First-principles data

We ran HSE06 hybrid DFT on BiMoO4 (Pna2_1) and found that its net magnetic moment is 0.17 μB/atom.
We ran r2SCAN meta-GGA on Co5Ni3Al18 (Cm) and found that its net magnetic moment is 0.00 μB/atom.
We ran HSE06 hybrid DFT on CsNdHgSe3 (Cmcm) (remark: 4f moments left out) and found that its net magnetic moment is 0.00 μB/atom.
We ran r2SCAN+rVV10 on Ca3Te2S (C2/c) and found that its net magnetic moment is 0.00 μB/atom.
When Ti5As3 (Pnma) is calculated with r2SCAN meta-GGA, the net magnetic moment is 0.00 μB/atom.
We ran HSE06 hybrid DFT on cation-ordered wurtzite Zn3WN4 and found that its net magnetic moment is 0.00 μB/atom.
When monoclinic N2O4 (P2_1/c) is calculated with rev-vdW-DF2, the net magnetic moment is 0.00 μB/atom.
We ran DFT (PBEsol) on Ti2CdC MAX phase and found that its net magnetic moment is 0.00 μB/atom.
When CaAs2O6 (P-31m) is calculated with r2SCAN+rVV10, the net magnetic moment is 0.00 μB/atom.
We ran r2SCAN meta-GGA on AgSbTe (C2/m) and found that its net magnetic moment is 0.00 μB/atom.
We ran r2SCAN meta-GGA on Ag3Au4 (Immm) and found that its net magnetic moment is 0.00 μB/atom.
We ran r2SCAN meta-GGA on La2BeO4 (Pnma) and found that its net magnetic moment is 0.00 μB/atom.